DFT results

At the HSE06-D3(BJ)//r²SCAN+rVV10 level, the reaction C4H11N* → C4H8 + H2N* + H* at a full inhibitor layer of butylamine (bound by BuNH2 → C4H11N*; 1.7 per nm²) on a-Si₃N₄ surface bearing 4.3 NH₂ groups and 4.3 NH groups per nm² (supercell area of 1.16 nm²) (remark: r2SCAN+rVV10 missed its lab check on layers' densities and losses; its edge-sharing tetrahedra may be unusually reactive; one patch of a glass that a learned potential made; other bonds change too; the slab has a lower form) shows a largest barrier from a minimum on the path itself of 1.66 eV and a desorption energy of the gaseous product of 0.54 eV.